Os2Ir (Cmcm, orthorhombic), (010) face | PET-MAD, on structures that it relaxed and DFT didn't (remark: on (010), next to Ir) | machine-learned force field (MLFF) energy of side-by-side H2 dissociation products at MLFF-optimized geometries -0.76 eV
ScNi4Zn (F-43m), (111) surface | PET-MAD, on structures that it relaxed and DFT didn't (remark: on the Zn side of (111), next to Ni and Sc) | machine-learned force field (MLFF) energy of side-by-side H2 dissociation products at MLFF-optimized geometries -1.15 eV
Fe3Ir5 (Cmmm), (221) surface | PET-MAD, on structures that it relaxed and DFT didn't (remark: on (221), next to Fe and Ir) | machine-learned force field (MLFF) energy of side-by-side H2 dissociation products at MLFF-optimized geometries -1.29 eV
Ni5Be4Zn (P4/mmm, tetragonal), (001) face | PET-MAD, on structures that it relaxed and DFT didn't (remark: on (001), next to Ni and Zn) | machine-learned force field (MLFF) energy of side-by-side H2 dissociation products at MLFF-optimized geometries -0.26 eV
B2 ScRh (Pm-3m), (110) surface | PET-MAD, on structures that it relaxed and DFT didn't (remark: on (110), next to Rh and Sc) | machine-learned force field (MLFF) energy of side-by-side H2 dissociation products at MLFF-optimized geometries -1.79 eV